crystal & system & theory & remark & trap energy ET − EV for the +5/+4 transition, with respect to the a-InGaZnO4 valence band [eV] \\
\hline
C_O-H complex near the a-HfO2/a-InGaZnO4 interface & 1.0 Å from interface 2 on the amorphous InGaZnO4 side & HISS & one site in one model; one charge is only metastable; the passivant doesn't stay bonded at the defect; includes a wider rearrangement of the stack; an unsure charge correction; the same calculation in HSE06 missed its lab check & 4.78 \\